First-principles data

Within optB88-vdW//rev-vdW-DF2, the bond scission of adsorbed CH3CHCHC that gives CH2CHCHC* and H* on nickel (111) (remark: not checked against measurements) is found to have a reaction energy relative to isolated adsorbed species, without coadsorbate interactions of -0.24 eV.

the surface reaction Al(C2H5)3* + TiBr4* → Al(C2H5)3Br* + TiBr3* on the Al-terminated γ-TiAl(110) surface was studied in rev-vdW-DF2 (remark: this method puts whole depositions too far uphill), where its reaction energy relative to isolated adsorbed species, without coadsorbate interactions equals 0.38 eV.

the CCCHCHCCC* fragmentation step giving CCHCHCC* + C2* on an Mo(110) slab was studied in rev-vdW-DF2 (remark: not checked against measurements), where its reaction energy relative to isolated adsorbed species, without coadsorbate interactions equals -0.55 eV.

The reaction Cl* + H* → HCl(g) (recombinative desorption) at two neighbouring top atoms (Si-Cl and Si-H) on 4H-SiC(0001) with H on all other sites (0.98 nm² cell) was studied in r2SCAN+rVV10 (remark: not checked against measurements; its electronic state is in doubt), where its energy of reaction to the separated products equals 4.18 eV.

The reaction Cl* + H* → HCl(g) (recombinative desorption) at neighbouring atoms of two dimers in one row (Si-Cl and Si-H) on Si0.5Ge0.5(001)-2×1 with co-adsorbed H on surrounding sites (2.46 nm² cell) was studied in HSE06-D3(BJ)//r2SCAN+rVV10 (remark: not checked against measurements; one random arrangement of the alloy), where its energy of reaction to the separated products equals 3.19 eV, its ΔE_rxn (adsorbed products, before desorption) equals 2.88 eV and its ΔE_des of the gaseous product equals 0.31 eV.

The reaction MoO2Cl2 → MoO2Cl* + Cl* at a full inhibitor layer of acetic acid (bound by AcOH → C2H3O2* + ½ H2; 6.7 per nm²), less one molecule per cell, on clean Cu(111) (1.48 nm² cell) was studied in rev-vdW-DF2//r2SCAN+rVV10 (remark: not checked against measurements; the inhibitors move aside, over an unknown barrier), where its energy of the adsorbed products relative to the separated reactants equals -0.78 eV.

The reaction MoO2Cl2 → MoO2Cl* + Cl* on bare Ru(0001) (1.01 nm² cell) was studied in RPBE//r2SCAN+rVV10 (remark: not checked against measurements), where its reaction energy to the adsorbed products relative to the separated reactants (annealed surface) equals -1.99 eV.

Within optB88-vdW//rev-vdW-DF2, Al(CH3CH(CH2)CH3)F2* → AlF2* + CH3CH(CH2)CH3* on the Al-terminated RuAl(100) surface (remark: this method puts whole depositions too far uphill) is found to have a reaction energy relative to isolated adsorbed species, without coadsorbate interactions of 0.76 eV.

Within ωB97M-V//r2SCAN+rVV10, the reaction O-H* + B2H6 → O-BH2* + BH3* + H2 (with further changes of bonds) on methylated a-SiO2 (SiOCH model) with 2.8 Si-CH3 and 1.4 OH per nm² (1.45 nm² cell) (remark: not checked against measurements; one patch of a glass that a learned potential made; the slab may have a lower form) is found to have a reaction energy between isolated reactants and isolated products, surface annealed of -0.01 eV.

Within PBE0-D3(BJ) on r2SCAN+rVV10 geometries, the reaction Si-H + H2O → Si-OH + H2 of one molecule with one Si-H bond in hydrogenated amorphous silicon, with 10% H (modelled as H12Si108) (mean over 3 typical bonds) (remark: the same calculation in r2SCAN+rVV10 missed its lab check on reaction energies; a learned potential made the glass; some cells of the glass have a lower form) is found to have a net reaction energy (zero at infinitely separated molecule and glass, byproduct evolved as free gas, exothermic negative) of -0.44 eV.

The reaction C6H13S* → C6H13* + S* at a full inhibitor layer of hexanethiol (bound by HexSH → C6H13S* + ½ H2; 6.1 per nm²) on clean W(110) (1.48 nm² cell) was studied in optB88-vdW//r2SCAN+rVV10 (remark: r2SCAN+rVV10 missed its lab check on layers' densities and losses; the products may lie far above their lowest places; the reference surface relaxed to a lower form), where its E_rxn, adsorbed final state equals -0.08 eV.

The reaction APTES → C9H22NO3Si* + H* (by C-H scission, with the H going to the surface's N; APTES = (3-aminopropyl)triethoxysilane) on bare TiN(100) (1.16 nm² cell) was studied in optB88-vdW//r2SCAN+rVV10 (remark: not checked against measurements), where its energy of the adsorbed products relative to the separated reactants equals -1.76 eV.

The reaction Ge2H6(g) + Cl* → GeH3* + GeH3Cl(g) (exchange with a surface group; the two bonds swap partners) at a surface Si atom on Cl-covered Si(001)-2×1 (2.36 nm² cell) was studied in HSE06-D3(BJ)//r2SCAN+rVV10 (remark: not checked against measurements; other bonds change too; the product isn't quite the equation's), where its E_rxn (separated products vs. separated reactants) equals 1.33 eV and its energy of reaction from isolated reactants to adsorbed products, before any product desorbs equals 1.42 eV.

the reaction CCCCC* → CCC* + C2* on Ni/Si-terminated NiSi(111) was studied in optB88-vdW//rev-vdW-DF2 (remark: not checked against measurements; the surface itself rearranges), where its reaction energy relative to isolated adsorbed species, without coadsorbate interactions equals -0.45 eV.

Within r2SCAN+rVV10//rev-vdW-DF2, the fragmentation of surface-bound Mo((CH3)3CN) into adsorbed atomic molybdenum and adsorbed (CH3)3CN on the silicon-terminated Mo5Si3(110) facet (remark: this method puts whole depositions too far uphill) is found to have a reaction energy relative to isolated adsorbed species, without coadsorbate interactions of 0.43 eV.

Within optB88-vdW//rev-vdW-DF2, the reaction between adsorbed cyclopentadienyl and an adsorbed oxygen atom on rhodium (111) giving cyclo[CCHCHCHCH] and OH (both adsorbed) (remark: not checked against measurements) is found to have a reaction energy relative to isolated adsorbed species, without coadsorbate interactions of 1.00 eV.

The etch step HF(g) → F (on 1 Ga) + H (on 1 O) (HF splitting its H-F bond, starting over Ga and O) on adsorbate-free β-Ga2O3(010) (1.37 nm² cell) was studied in rev-vdW-DF2//r2SCAN+rVV10 (remark: not checked against measurements; the surface is metastable, as it has a lower form), where its relative energy of the product (separated reactants = 0) equals -1.94 eV and its energy of the same dissociation (from the separated reactants to its lowest product found, which may be bonded otherwise than in the equation) equals -2.17 eV.

the CH3CH + O → CH2CH + OH reaction with all species adsorbed on Ir(211) was studied in RPBE//rev-vdW-DF2 (remark: not checked against measurements), where its reaction energy relative to isolated adsorbed species, without coadsorbate interactions equals -0.13 eV.

Within optB88-vdW//rev-vdW-DF2, the reaction cyclo[C(CH2CH3)CH2CH2CH2CH]* → cyclo[C(CH2CH3)CH2CH2CHCH]* + H* on Al/Co-terminated CoAl(110) (remark: not checked against measurements) is found to have a reaction energy relative to isolated adsorbed species, without coadsorbate interactions of -0.40 eV.

Within RPBE//r2SCAN+rVV10, the reaction H* + H* → H2(g) (recombinative desorption) at a threefold atom at the trench's edge and the dimer atom that it bears (Ga-H and As-H) on otherwise clean GaAs(001)-β2(2×4) (2.55 nm² cell) (remark: not checked against measurements) is found to have an energy of reaction to the separated products of -0.09 eV, a ΔE_rxn (adsorbed products, before desorption) of -0.05 eV and a ΔE_des of the gaseous product of -0.05 eV.

Within r2SCAN+rVV10, the reaction Si-O + HF → Si-F + H-O of one molecule with one Si-O bond in a-SiOCN (11 at.% H, Si40O40N18C10H14 supercell) (at one 1.62 Å bond picked as typical, with the attacked Si bonded to 3 O and 1 N, and the leaving O to 2 Si at an angle of 120° to the bond) (remark: this method missed its lab check on reaction energies; the glass is a bond-switching model; the attacked bond doesn't fully break) is found to have an energy change on reaction, starting from the free gas and the gas-free glass (negative when favoured) of 0.52 eV.

Within r2SCAN+rVV10, the reaction SiCl2(g) → SiCl2* (addition to dangling bonds; the Si atom bridges the two sites) at the two atoms of one dimer (bare Ge and bare Ge) on Ge(001)-(2×1) with all other surface sites capped by H (2.56 nm² cell) (remark: not checked against measurements) is found to have a product energy referenced to the separated reactants of -2.40 eV.

the elementary step COOH* → CO2* + H* at the Al/Sc-terminated (111) surface of Al3Sc was studied in RPBE//rev-vdW-DF2 (remark: not checked against measurements), where its reaction energy relative to isolated adsorbed species, without coadsorbate interactions equals -0.54 eV.

Within rev-vdW-DF2, Br atom transfer from adsorbed SiHBr2 to the Si-terminated NbSi2(10-12) surface, leaving SiHBr* (remark: not checked against measurements) is found to have a reaction energy relative to isolated adsorbed species, without coadsorbate interactions of -0.78 eV.